Calculated properties

Q: What does Stillinger-Weber (force field) give for Cd4ZnSe3STe (C2) (C2 order with 50% unlike pairs)?
A: The polycrystalline shear wave velocity is 2.254 km/s and the Debye temperature from elastic wave velocities is 248.8 K.

Task: estimate the DFT (PBEsol) result for Ti4Si3Ge (P2/m).
Answer: density of states within about 0.2 eV of the Fermi energy 0.522 states/eV per atom

Task: estimate the DFT (PBEsol) result for Sr₂MoRhO₆ (R-3, No. 148).
Answer: density of states within about 0.2 eV of the Fermi energy 0.361 states/eV per atom

Task: estimate the r2SCAN meta-GGA result for SrMn₂Al₉ (P6/mmm, No. 191).
Answer: magnetic moment per atom 0.29 μ_B/atom

Task: estimate the AM05 result for Mg2LaSi2 (P4/mmm).
Answer: E_form -0.50 eV/atom

Task: estimate the HSE06 hybrid DFT result for NaCaIrH₆ (P4/nmm, No. 129) (+1.6% (001) biaxial strain, out-of-plane dimension fixed).
Answer: CBM effective mass 0.53 m_0

Task: estimate the N12 result for TaRuFeIn (F-43m, No. 216).
Answer: E_form -0.23 eV/atom

Task: estimate the r2SCAN0 result for Si (C2/m, No. 12).
Answer: computed direct gap E_g,dir 1.858 eV
Experimentally, Si (Fd-3m) has a smallest direct gap of 3.4 eV (300 K).